{"formula": "Pd3Cd", "sg": "P63/mmc", "xc": "PET-MAD-S 1.6 (machine-learned potential)", "formation energy from the elements [eV atom⁻¹]": -0.30}
{"formula": "Cs2ZnSnTe4", "sg": "I-42m", "xc": "PET-MAD-S 1.6 (machine-learned potential)", "formation energy from the elements [eV atom⁻¹]": -0.82}
{"formula": "ordered Mo0.5W0.5PdPt", "sg": "Pmm2", "xc": "DFT-LDA", "remark": "doubtful: it includes the strain energy of another functional's geometry", "formation energy from the elements [eV atom⁻¹]": -0.28}
{"formula": "Sc3Ti5N8", "sg": "R-3m", "xc": "HSE", "formation energy from the elements [eV atom⁻¹]": -1.93}
{"formula": "Cu3AgGa2Al2Te8", "sg": "C2", "xc": "GGA-PBEsol", "formation energy from the elements [eV atom⁻¹]": -0.26}
{"formula": "Mg4PdPtCu6", "sg": "R-3m", "xc": "PET-OMat-S (machine-learned potential)", "formation energy from the elements [eV atom⁻¹]": -0.32}
{"formula": "Au4InGa2", "sg": "R-3m", "xc": "GGA-PBEsol", "formation energy from the elements [eV atom⁻¹]": -0.12}
{"formula": "C7NH3S", "sg": "P1", "xc": "optB88-vdW", "remark": "doubtful: it includes the strain energy of another functional's geometry", "formation energy from the elements [eV atom⁻¹]": 0.01}
{"formula": "LaFeSi3", "sg": "I4mm", "xc": "DFT-LDA", "remark": "doubtful: it includes the strain energy of another functional's geometry", "formation energy from the elements [eV atom⁻¹]": -0.70}
{"formula": "LaAlO3", "sg": "Imma", "xc": "r²SCAN", "formation energy from the elements [eV atom⁻¹]": -3.69, "lab value": "LaAlO3 (perovskite, R-3c): formation enthalpy = -1801.6 kJ/mol (298 K)"}
{"formula": "alpha-NiMoO4", "sg": "C2/m", "xc": "HSE", "remark": "doubtful: it includes the strain energy of another functional's geometry", "formation energy from the elements [eV atom⁻¹]": -1.81, "lab value": "formation enthalpy = -251.3 kcal/mol (298 K)"}
{"formula": "Y3UBi4", "sg": "Pm-3m", "xc": "DFT-LDA", "formation energy from the elements [eV atom⁻¹]": -0.63}
{"formula": "RbLiSnBrCl5", "sg": "P1", "xc": "GGA-PBEsol", "formation energy from the elements [eV atom⁻¹]": -1.42}
{"formula": "ordered Al0.75Ga0.25P0.25As0.5Sb0.25", "sg": "P1", "xc": "PET-OMat-S (machine-learned potential)", "formation energy from the elements [eV atom⁻¹]": -0.37}
{"formula": "MnP-type MoAs", "sg": "Pnma", "xc": "r²SCAN", "formation energy from the elements [eV atom⁻¹]": -0.27}
{"formula": "Mn3CuO4", "sg": "Fmmm", "xc": "rMS-RPBEl", "remark": "doubtful: it includes the strain energy of another functional's geometry", "formation energy from the elements [eV atom⁻¹]": -1.18}